At the PET-OMAD, anharmonic (SCPH), on a structure that the potential relaxed and DFT didn't level, Zn24Be7SiTe32 in P-43m (temperature: 300) shows a lowest static frequency in the superlattice at 300 K by SCPH in a learned potential of 30 cm⁻¹, a static frequency of the softest mode that doubles the cell at 300 K by SCPH in a learned potential of 30 cm⁻¹, an anharmonicity σ, with zero-point motion, at 300 K by SCPH in a learned potential of 0.25, a vibrational free energy at 300 K by SCPH in a learned potential of -35.3 meV per atom, a temperature from which it is stable by SCPH in a learned potential of 0.0 K and an anharmonicity σ, without zero-point motion, at 300 K by SCPH in a learned potential of 0.24.